Simulation summary

Within PBEsol+DMFT, CaCo2O6 in P-31m is found to have a maximum PM-phase persistent d-shell moment of 1.399 μB, a largest instantaneous d-shell magnetic moment of 1.996 μB and a quasiparticle mass enhancement factor m*/mb of 2.827.
Within PBEsol+DMFT, Hf2MnRh in P4/mmm, #123 (uniaxial [110] strain of -1.6%) is found to have a maximum PM-phase persistent d-shell moment of 0.151 μB, a largest instantaneous d-shell magnetic moment of 1.742 μB and a quasiparticle mass enhancement factor m*/mb of 1.135.
Within PBEsol+DMFT, CoGa3Y2 in Cm, #8 (keeping the Y2CoSn3 lattice) is found to have a maximum PM-phase persistent d-shell moment of 0.335 μB, a largest instantaneous d-shell magnetic moment of 1.500 μB and a quasiparticle mass enhancement factor m*/mb of 1.238.
Zr2Co3Al in R-3m was studied in PBEsol+DMFT, where its maximum PM-phase persistent d-shell moment equals 0.156 μB, its largest instantaneous d-shell magnetic moment equals 1.455 μB and its quasiparticle mass enhancement factor m*/mb equals 1.272.
LaNiSi2 in R3m, #160 (keeping the SrNiSi2 lattice) was studied in PBEsol+DMFT, where its maximum PM-phase persistent d-shell moment equals 0.029 μB, its largest instantaneous d-shell magnetic moment equals 0.969 μB and its quasiparticle mass enhancement factor m*/mb equals 1.032.
Within PBEsol+DMFT, CFe3Pd in Pm-3m, #221 is found to have a maximum PM-phase persistent d-shell moment of 1.898 μB, a largest instantaneous d-shell magnetic moment of 2.409 μB and a quasiparticle mass enhancement factor m*/mb of 4.157.
AsNiY in P63/mmc, #194 was studied in PBEsol+DMFT, where its maximum PM-phase persistent d-shell moment equals 0.023 μB, its largest instantaneous d-shell magnetic moment equals 0.966 μB and its quasiparticle mass enhancement factor m*/mb equals 1.083.
As2MoTa in Imm2, #44 was studied in PBEsol+DMFT, where its maximum PM-phase persistent d-shell moment equals 0.000 μB, its largest instantaneous d-shell magnetic moment equals 1.755 μB and its quasiparticle mass enhancement factor m*/mb equals 1.060.
Within PBEsol+DMFT, Ru2WZn in Fm-3m, #225 (pressurized to 2.5 GPa) is found to have a maximum PM-phase persistent d-shell moment of 0.000 μB, a largest instantaneous d-shell magnetic moment of 1.460 μB and a quasiparticle mass enhancement factor m*/mb of 1.065.
Au4PdSn in C2/m, #12 ((010) biaxial strain, ε = +0.75%) was studied in PBEsol+DMFT, where its maximum PM-phase persistent d-shell moment equals 0.019 μB, its largest instantaneous d-shell magnetic moment equals 0.628 μB and its quasiparticle mass enhancement factor m*/mb equals 1.007.
Within PBEsol+DMFT, N4NbTaZr2 in Pmm2, #25 is found to have a maximum PM-phase persistent d-shell moment of 0.125 μB, a largest instantaneous d-shell magnetic moment of 1.589 μB and a quasiparticle mass enhancement factor m*/mb of 1.034.
Within PBEsol+DMFT, Hf2RhZr in P4/mmm, #123 is found to have a maximum PM-phase persistent d-shell moment of 0.058 μB, a largest instantaneous d-shell magnetic moment of 1.231 μB and a quasiparticle mass enhancement factor m*/mb of 1.025.
Within PBEsol+DMFT, Ru4TaW in Cmmm, #65 is found to have a maximum PM-phase persistent d-shell moment of 0.180 μB, a largest instantaneous d-shell magnetic moment of 1.529 μB and a quasiparticle mass enhancement factor m*/mb of 1.234.
Fe2Ga3Ru in P4/mmm, #123 was studied in PBEsol+DMFT, where its maximum PM-phase persistent d-shell moment equals 0.827 μB, its largest instantaneous d-shell magnetic moment equals 1.871 μB and its quasiparticle mass enhancement factor m*/mb equals 1.892.
Within PBEsol+DMFT, AuCu2Nb3Zn6 in Cmmm, #65 is found to have a maximum PM-phase persistent d-shell moment of 0.118 μB, a largest instantaneous d-shell magnetic moment of 1.762 μB and a quasiparticle mass enhancement factor m*/mb of 1.091.
Co6Lu3ScTi2 in Cm, #8 was studied in PBEsol+DMFT, where its maximum PM-phase persistent d-shell moment equals 0.334 μB, its largest instantaneous d-shell magnetic moment equals 1.604 μB and its quasiparticle mass enhancement factor m*/mb equals 1.545.
Al2MnSi in P63/mmc, #194 was studied in PBEsol+DMFT, where its maximum PM-phase persistent d-shell moment equals 0.254 μB, its largest instantaneous d-shell magnetic moment equals 1.827 μB and its quasiparticle mass enhancement factor m*/mb equals 1.273.
Within PBEsol+DMFT, NiCu3In2 in P-3m1 is found to have a maximum PM-phase persistent d-shell moment of 0.053 μB, a largest instantaneous d-shell magnetic moment of 0.941 μB and a quasiparticle mass enhancement factor m*/mb of 1.140.
Sc6Co3InGa2 in Cmmm was studied in PBEsol+DMFT, where its maximum PM-phase persistent d-shell moment equals 0.462 μB, its largest instantaneous d-shell magnetic moment equals 1.487 μB and its quasiparticle mass enhancement factor m*/mb equals 1.529.
Within PBEsol+DMFT, CFe2Ga2Y in P4/mmm, #123 is found to have a maximum PM-phase persistent d-shell moment of 0.437 μB, a largest instantaneous d-shell magnetic moment of 1.784 μB and a quasiparticle mass enhancement factor m*/mb of 1.423.
YRuO3 in Pnma (+0.8% biaxial strain in the (010) plane) was studied in PBEsol+DMFT, where its maximum PM-phase persistent d-shell moment equals 0.790 μB, its largest instantaneous d-shell magnetic moment equals 1.417 μB and its quasiparticle mass enhancement factor m*/mb equals 3.115.
CoLa2RhSi6 in Amm2, #38 was studied in PBEsol+DMFT, where its maximum PM-phase persistent d-shell moment equals 0.086 μB, its largest instantaneous d-shell magnetic moment equals 1.333 μB and its quasiparticle mass enhancement factor m*/mb equals 1.063.
gamma-MoC in P-6m2 (+1% biaxial strain in the (10-10) plane) was studied in PBEsol+DMFT, where its maximum PM-phase persistent d-shell moment equals 0.000 μB, its largest instantaneous d-shell magnetic moment equals 1.706 μB and its quasiparticle mass enhancement factor m*/mb equals 1.061.
Within PBEsol+DMFT, NbRh in P4/mmm, #123 is found to have a maximum PM-phase persistent d-shell moment of 0.084 μB, a largest instantaneous d-shell magnetic moment of 1.729 μB and a quasiparticle mass enhancement factor m*/mb of 1.126.